Formula  Space group  System  Functional  Result
WTa4C5  #71  (010)-oriented surface, 8.8 Å film  DFT-PBEsol  work function 3.7 eV
MoWSe4  #59  nanosheet, 1 layer  PET-OMat-S+D3(BJ) (machine-learned potential)  cleavage energy 0.6 J/m²